Calculated properties

Calculations on C12H14CdN4O7S in Cc with r²SCAN+rVV10 yield a distance to the next valence band of 0.00 eV.
With r²SCAN, we obtain for La2TeO6 in P21/c a distance to the next valence band of 0.00 eV.
Calculations on BaAc2NpN5 in Immm with r²SCAN yield a distance to the next valence band of 0.18 eV.
Calculations on SeS in P1 with r²SCAN+rVV10 yield a distance to the next valence band of 0.84 eV.
Calculations on K3Bi2ScS6 in C2/m with r²SCAN+rVV10 yield a distance to the next valence band of 0.40 eV.
Calculations on Ag3AsS4 in Pmn21 with r²SCAN yield a distance to the next valence band of 0.00 eV.
With r²SCAN+rVV10, we obtain for C13H16ClN3O2S in P-1 a distance to the next valence band of 0.04 eV.
With r²SCAN+rVV10, we obtain for Rb2TaSBr5 in I4mm a distance to the next valence band of 0.00 eV.
Calculations on RbHIF7 in P-1 with r²SCAN yield a distance to the next valence band of 0.09 eV.
With r²SCAN+rVV10, we obtain for NH4Al(BH4)4 in Fddd a distance to the next valence band of 0.00 eV.
With r²SCAN+rVV10, we obtain for C11H9ClO4 in P21 a distance to the next valence band of 0.00 eV.
Calculations on C7H3AgN2O6 in P21/c with r²SCAN+rVV10 yield a distance to the next valence band of 0.00 eV.
With r²SCAN, we obtain for Dy4Bi2S9 in Pnma a distance to the next valence band of 0.00 eV.
With r²SCAN+rVV10, we obtain for KHgTlSe in F-43m a distance to the next valence band of 0.74 eV.
With r²SCAN+rVV10, we obtain for C15H17AgN2O2S in P-1 a distance to the next valence band of 0.21 eV.
Calculations on Rb2HfTeO6 in Fm-3m with r²SCAN yield a distance to the next valence band of 0.00 eV.
Calculations on PbYCuS3 in Pnma with r²SCAN yield a distance to the next valence band of 0.00 eV.
Calculations on Fr5Rb3H8 in R-3m with r²SCAN+rVV10 yield a distance to the next valence band of 0.00 eV.
Calculations on Nd3InS6 in Pnnm with r²SCAN yield a distance to the next valence band of 0.00 eV.
Calculations on K2ZnTiSe4 in I-4 with r²SCAN+rVV10 yield a distance to the next valence band of 0.22 eV.
Calculations on La4Si2O7S3 in I41/amd with r²SCAN yield a distance to the next valence band of 0.00 eV.
Calculations on C11H8Br2 in P21 with r²SCAN+rVV10 yield a distance to the next valence band of 0.00 eV.
With r²SCAN+rVV10, we obtain for KBiCl4 in C2/c a distance to the next valence band of 0.07 eV.
Calculations on Cs2KMg2F7 in I4/mmm with r²SCAN yield a distance to the next valence band of 0.00 eV.